Simulation summary

NiCl₂* dissociation to NiCl* + Cl* over Si-precovered, Si-terminated NiSi₂(111) (15.6 adatoms/nm²), simulation cell of 1.15 nm² in the surface plane; harmonic transition-state theory on rev-vdW-DF2 (remark: this method missed its lab check on clean surfaces' barriers); log10 of the fraction of gas-phase collisions with the surface that lead to reaction at 300 °C: 0.0
dissociation of adsorbed SiH₂Cl₂ into adsorbed SiH₂Cl and Cl on the Mo-covered, Si-terminated Mo₃Si(110) surface (17.7 Mo nm⁻²), simulation cell of 1.35 nm² in the surface plane; harmonic transition-state theory on RPBE//rev-vdW-DF2 (remark: may be too fast, as any rise to the separated fragments isn't counted; a reactant or product has no intact minimum; further bonds break past the saddle); log10 of the fraction of gas-phase collisions with the surface that lead to reaction at 300 °C: -2.1
elementary step CH₃CH(CH₃)OH* ⟶ CH₃CH(CH₂)OH* + H* on an Ir(111) surface precovered with hexafluoroacetylacetonate at 1.9 nm⁻², 1.61 nm² cell, hfac: hexafluoroacetylacetonate; harmonic transition-state theory on r²SCAN+rVV10//rev-vdW-DF2 (remark: the same calculation in rev-vdW-DF2 missed its lab check on clean surfaces' barriers; any barrier to entering the layer is left out; may be too fast, as any rise to the separated fragments isn't counted); log10(reaction probability per collision from the gas) at 300 °C, site blocking by the layer ignored: 0.0
reaction N2H4* → 2 NH2* on Mo(321) precovered with 1.2 PhEt per nm², 1.67 nm² cell, PhEt: ethylbenzene; harmonic transition-state theory on r²SCAN+rVV10//rev-vdW-DF2 (remark: the same calculation in rev-vdW-DF2 missed its lab check on clean surfaces' barriers; any barrier to entering the layer is left out); log10(reaction probability per collision from the gas) at 300 °C, site blocking by the layer ignored: 0.0